La3Au4Zn4 in Immm | DFT-r2SCAN | elastic constant C44: 19.8 GPa | elastic constant C55: 16.1 GPa | elastic constant C66: 10.4 GPa
O8SeTe3 in P-1 | r2SCAN+rVV10 | elastic constant C24: 9.4 GPa | elastic constant C25: -0.1 GPa | elastic constant C26: -9.4 GPa | elastic constant C34: -2.6 GPa | elastic constant C35: -1.9 GPa | elastic constant C36: 1.5 GPa
Co4PtV in P6/mmm | DFT-r2SCAN | elastic constant C11: 335 GPa | elastic constant C12: 122 GPa | elastic constant C13: 113 GPa | elastic constant C33: 421 GPa | elastic constant C44: 69.4 GPa
Al2NiPd in P4/mmm | DFT-r2SCAN | elastic constant C11: 229 GPa | elastic constant C12: 141 GPa | elastic constant C13: 152 GPa | elastic constant C33: 217 GPa | elastic constant C44: 109 GPa | elastic constant C66: 107 GPa
La3Ag2In2 in C2/m | DFT-r2SCAN | elastic constant C46: 1.8 GPa
NiRh2Te4 in C2/m | DFT-r2SCAN | elastic constant C11: 117 GPa | elastic constant C12: 40.0 GPa | elastic constant C13: 45.5 GPa | elastic constant C22: 153 GPa | elastic constant C23: 74.0 GPa | elastic constant C33: 116 GPa
B2Cs2LiNdO6 in Pbcm | DFT-r2SCAN | elastic constant C11: 93.9 GPa | elastic constant C12: 32.8 GPa | elastic constant C13: 39.8 GPa | elastic constant C22: 100 GPa | elastic constant C23: 35.2 GPa | elastic constant C33: 116 GPa
MnPd3Sb4Sr2 in P-4m2 | DFT-r2SCAN | elastic constant C11: 106 GPa | elastic constant C12: 50.5 GPa | elastic constant C13: 64.1 GPa | elastic constant C33: 110 GPa | elastic constant C66: 24.3 GPa
B2ErNi2 in C2/c | DFT-r2SCAN | elastic constant C46: -19.9 GPa
CdMg5O6 in C2/m | DFT-r2SCAN | elastic constant C44: 97.7 GPa | elastic constant C55: 102 GPa | elastic constant C66: 112 GPa | elastic constant C15: 18.0 GPa | elastic constant C25: -17.6 GPa | elastic constant C35: -1.5 GPa
AlCa3GaGe2 in Imm2 | DFT-r2SCAN | elastic constant C44: 28.3 GPa | elastic constant C55: 40.9 GPa | elastic constant C66: 38.3 GPa
BaLaZn10 in Pmmm | DFT-r2SCAN | elastic constant C11: 137 GPa | elastic constant C12: 41.4 GPa | elastic constant C13: 43.2 GPa | elastic constant C22: 95.5 GPa | elastic constant C23: 54.7 GPa | elastic constant C33: 94.6 GPa